Calculated properties

- Nb2WCN2 in I4mm: GGA-PBEsol mean density of states in a window of roughly ±0.2 eV centred on E$_F$ 0.518 states/eV per atom